When holes in K<sub>3</sub>Rh(C<sub>2</sub>O<sub>4</sub>)<sub>2</sub>Cl<sub>2</sub>·4H<sub>2</sub>O [C2/m, no. 12] is calculated with r2SCAN+SOC (remark: The holes are so heavy that they may hop rather than move in bands, which the calculation assumes), the Seebeck coefficient S at T = 900 K and doping concentration 1e+18 cm⁻³ is 807 μV K⁻¹, the Seebeck coefficient S at T = 900 K and doping concentration 1e+19 cm⁻³ is 608 μV K⁻¹, the Seebeck coefficient S at T = 900 K and doping concentration 1e+20 cm⁻³ is 410 μV K⁻¹ and the Seebeck coefficient S at T = 900 K and doping concentration 1e+21 cm⁻³ is 215 μV K⁻¹.

We ran r2SCAN+rVV10 on CuSe2O5 [C2/c] (at 300 K) and found that its median MFP of heat-carrying phonons is 10 nm, its thermal-conductivity-weighted median phonon group velocity is 2.0 km/s and its τ<sub>median</sub> of heat-conducting phonons is 5.0 ps.

When CB electrons in PbZnF<sub>6</sub> [R-3, no. 148] is calculated with r2SCAN+SOC, the Seebeck coefficient S at T = 300 K and doping concentration 1e+18 cm⁻³ is -439 μV K⁻¹, the Seebeck coefficient S at T = 300 K and doping concentration 1e+19 cm⁻³ is -246 μV K⁻¹, the Seebeck coefficient S at T = 300 K and doping concentration 1e+20 cm⁻³ is -88 μV K⁻¹ and the Seebeck coefficient S at T = 300 K and doping concentration 1e+21 cm⁻³ is -21 μV K⁻¹.

When ScAlCr<sub>2</sub>O<sub>6</sub> [R3, no. 146] is calculated with r2SCAN+U, the u<sub>rms</sub>,∥c(Sc, 298 K) is 0.061 Å, the rms displacement of Sc perpendicular to c at 298 K is 0.059 Å, the u<sub>rms</sub>,∥c(Al, 298 K) is 0.059 Å, the rms displacement of Al perpendicular to c at 298 K is 0.057 Å, the u<sub>rms</sub>,∥c(Cr, 298 K) is 0.053 Å and the rms displacement of Cr perpendicular to c at 298 K is 0.051 Å.